Computed values

HSE06-D3(BJ)//r2SCAN+rVV10 predicts that tetrakis(dimethylamido)hafnium adsorbed on a full inhibitor layer of HCOOH (bound by HCOOH + OH* → CHO2* + H2O; 4.1 per nm²), less one molecule per cell, on amorphous SiO2 with 4.1 OH per nm² (1.45 nm² cell) (remark: not checked against measurements; one patch of a glass that a learned potential made; the slab has a lower form) has an adsorption energy for molecular (undissociated) adsorption, negative if favourable of -0.98 eV.